First-principles data

NaTcO₄ (space group I4̄2m, #121) by DFT (r2SCAN) -> magnetic moment 0.00 Bohr magnetons per atom